Calculated properties

Task: estimate the PBEsol+DMFT result for the (010) surface of Fe5Ir (Cmmm) (8.6 Å film).
Answer: theoretical energy band gap 0.00 eV

Q: What does DFT-PBEsol give for Cu₂CdSiSe₂Te₂ (Fmm2, orthorhombic)?
A: The formation energy per atom is -0.23 eV atom⁻¹.

Q: What does SevenNet-0 (machine-learned potential) give for a chromium atom occupying a palladium lattice site (CrPd) (site 1 of 2) in Pd₃NiSe₄ (P4₂/m, tetragonal) (1 out of 12)?
A: The ΔE_sub is 0.55 eV.

Q: What does DFT (r2SCAN) give for the (110) surface of Fe3Co2Ni (P4mm) (3.5 Å film)?
A: The DOS near E_F (about ±0.2 eV) is 0.727 states/eV per atom, the spin polarization near the Fermi level is -61.32 % and the largest local magnetic moment (spin contribution) is 3.084 Bohr magnetons.

Q: What does hybrid DFT (HSE06) give for the (11-20) surface of RuRhCoAl (P3m1) (4.1 Å film)?
A: The work function φ is 4.33 eV.

Task: estimate the MACE-MPA-0 (machine-learned potential) result for W₂Cu₃Pt₉Ni₂ (Fmm2, orthorhombic).
Answer: formation energy per atom -0.14 eV atom⁻¹

Q: What does hybrid DFT (HSE06) give for a neutral V-on-Ru antisite in V2MoRu (P4/mmm) (32-atom cell, from the pure elements) (remark: doubtful: it includes the strain energy of another functional's geometry)?
A: The defect formation enthalpy ΔH_f is 0.65 eV.

Q: What does hybrid DFT (HSE06) give for the (100) surface plane of KTlS (P2₁/m, monoclinic) (film thickness 22.2 Å)?
A: The EA is 1.57 eV.